First-principles data

compound & space group & system & functional & average electron effective mass [m_0] \\
\hline
Ge3Sn3N8 & R-3m & -1% biaxial strain in the (11-20) plane & PBEsol & 0.16 \\
Al1 Ga1 In1 O6 Sc1 & Cm & (001) in-plane biaxial strain of +1.2% & BLYP & 0.33 \\